1. bare monoclinic ZrO2(-111), surface Zr atom (bonded to 6 O, and to Cl of the adsorbate; 1.2 Å below the adsorbate-free surface's top heavy atom; one of 4 alike) beside the adsorbed product of the step HfCl4 → HfCl3* + Cl*, coverage 0.75 per nm²: HSE06 ΔSCF on r²SCAN+rVV10 geometries (remark: its lab check passed, but had no case like this; the product may have lower forms; less sure for a transition metal in a compound) Zr 3d5/2 core-level shift with respect to the substrate line 0.18 eV